Ni5In4Sn in Cm, on the lattice of Cu5In4Sn by r2SCAN -> electronic DOS in a window of about ±0.2 eV centered on the Fermi energy 0.710 states/eV per atom
TaPF in Cmmm by MACE-MPA-0 (machine-learned potential) (remark: doubtful: it relaxed to a cell whose proportions differ from the given one's by over 8%) -> lowest zone-center optical phonon frequency (negative if imaginary) -113.9 cm-1
BaSrHfSnO6 in P4_2/mmc by PBEsol -> bulk elastic modulus 165 GPa
Ge15Si in Pm by HSEsol -> theoretical electronic band gap 0.6 eV
SnGeSiS6 in Cc by LAK -> conduction-band effective mass 0.67 mₑ
Fe4InAlB4 in Cmmm by PET-OMat-S (machine-learned potential) (remark: not the ground state) -> lowest zone-center optical phonon frequency (negative if imaginary) 109.6 cm-1
Ga2AlAs3 in I-4m2 by PBE -> unit cell dimension a 4.067 Å, c-axis length 17.18 Å, D_calc 4.572 g/cc, mean nearest-neighbor separation 2.485 Å, minimum distance from As to its nearest neighbors 2.481 Å, largest As–ligand distance in the first coordination shell 2.492 Å
InAlPAs in R3m, biaxially strained by -2% in the (10-10) plane by GFN1-xTB (tight binding) -> volume per atom 23 Å³/atom
Li2HOI in Pnma, [100]–[010] shear strain: +5.4% by RPBE -> energy relative to the unstrained structure 0.892 meV/atom, τ_shear 0.254 GPa
ScAl2Sb3 in P-6m2 by PBEsol -> formation energy per atom -0.2 eV atom⁻¹
Ta3VC4 in P21/m by LDA -> electronic DOS in a window of about ±0.4 eV centered on the Fermi energy 0.380 states/eV per atom
magnetite (Fe3O4) in Fd-3m, at 2 GPa by PBEsol -> unit cell dimension a 8.238 Å, D_calc 5.502 g/cc, mean nearest-neighbor separation 1.898 Å, minimum distance from Fe to its nearest neighbors 1.848 Å, largest Fe–ligand distance in the first coordination shell 2.023 Å, change in cell volume -1.036 % [observed: Fe3O4 (Fd-3m) at ambient pressure: density = 5.175 g/cm³ (298 K); Fe3O4 (spinel, Fd-3m) at ambient pressure: a = 8.396 Å (powder, crystallite size 95 nm, X-ray diffraction)]